[DD-PBE0 on HSE06 geometries] diamond cubic Si (Fd-3m), Al on Si's site next to N on Si's site, charge -1, spin 1/2, about Cs symmetry, nucleus: Si with 3 Si at 2.33 Å, with the most spin (remark: the isotropic part lacks core polarization): ²⁹Si isotropic hf coupling (A_xx + A_yy + A_zz)/3 = -224 MHz, anisotropic part b of the silicon-29 hyperfine interaction (where A∥ = a + 2b) = -53.8 MHz
[HSE06] beta-Si3N4, substitutional Mg on the Si site adjacent to the N vacancy, charge -2, spin 1/2, on the N site with 3 Si at a mean 1.73 Å, about Cs symmetry, nucleus: Si with 3 N at 1.77 to 1.78 Å, 2.95 Å from the atom with the most spin (remark: the isotropic part lacks core polarization): ²⁹Si isotropic hf coupling (A_xx + A_yy + A_zz)/3 = -712 MHz, anisotropic part b of the silicon-29 hyperfine interaction (where A∥ = a + 2b) = -33.6 MHz
[PBEsol on HSE06 geometries] 4H-SiC, Fe interstitial, 4H polytype, charge -1, spin 1/2, about C1 symmetry, nucleus: Si with 4 C at 1.78 to 1.90 Å, 3.8 Å from the atom with the most spin (remark: the isotropic part lacks core polarization): ²⁹Si isotropic hf coupling (A_xx + A_yy + A_zz)/3 = -23.2 MHz, anisotropic part b of the silicon-29 hyperfine interaction (where A∥ = a + 2b) = -2.30 MHz
[r2SCAN on HSE06 geometries] α-quartz SiO2 (#154), substitutional Mg on the Si site adjacent to substitutional N on the O site, charge +1, spin 1, about C1 symmetry, nucleus: Si with 3 O at 1.59 to 1.60 Å and 1 N at 1.93 Å, 1.93 Å from the atom with the most spin (remark: the isotropic part lacks core polarization): ²⁹Si isotropic hf coupling (A_xx + A_yy + A_zz)/3 = -18.1 MHz, anisotropic part b of the silicon-29 hyperfine interaction (where A∥ = a + 2b) = -2.46 MHz